DFT results

With r2SCAN+rVV10, we obtain for CsLuHgTe3 (Cmcm) an energy above hull of 0.0 meV/atom, a cohesive energy of 3.40 eV/atom, a density of 6.88 g/cm³ and a formation energy with spin-orbit coupling of -1.128 eV/atom.
Calculations on Hf2Ni2Sn (P4_2/mnm) with r²SCAN yield a field gradient Vzz (Ni) of -2.77 ×10²¹ V/m², a field gradient's asymmetry (Ni) of 0.69, a quadrupole coupling size (Ni) of 10.9 MHz, a highest NQR line (Ni) of 5.84 MHz, a field gradient Vzz (Sn) of 11.3 ×10²¹ V/m² and a field gradient's asymmetry (Sn) of 0.00.
With r²SCAN, we obtain for Ru3Pt2 (C2/m) a mean Bader basin volume (Ru) of 13.2 Å³ and a mean Bader basin volume (Pt) of 15.6 Å³.
Calculations on Sc2Mo4Ga3C3 (C2/c) with r²SCAN yield a states at the Fermi level of 0.46 per eV per atom.
With r²SCAN, we obtain for Ba9In4H (I4/m) a plasma frequency of 1.45 eV, a rms Fermi velocity of 1.65 ×10⁵ m/s, a resistivity times mean free path of 42.9 ×10⁻¹⁶ Ω m², a lowest plasma frequency of 1.40 eV, a highest plasma frequency of 1.48 eV and a resistivity times mean free path along best axis of 42.4 ×10⁻¹⁶ Ω m².
Calculations on La4IrIn (F-43m) with r²SCAN yield a states at Fermi level with spin-orbit coupling of 0.91 per eV per atom.
Calculations on Mo5P4 (I4/m) with r²SCAN yield an interband ε2 (0.5 eV) of 31, an interband ε2 (0.75 eV) of 24, an interband ε2 (1 eV) of 22, an interband ε2 (1.25 eV) of 21, an interband ε2 (1.5 eV) of 22 and an interband ε2 (2 eV) of 24.
With r2SCAN+rVV10, we obtain for C15H9BF2O3 (P-1) an elastic constant (C24) of -2.1 GPa, an elastic constant (C25) of -2.5 GPa, an elastic constant (C26) of 6.7 GPa, an elastic constant (C34) of -0.6 GPa, an elastic constant (C35) of -7.3 GPa and an elastic constant (C36) of -0.9 GPa.